Simulation summary

CoO (space group P63mc), (11-20) surface, 8.6-Å-thick slab by LDA (remark: not the ground state) → net moment 0.75 μB/atom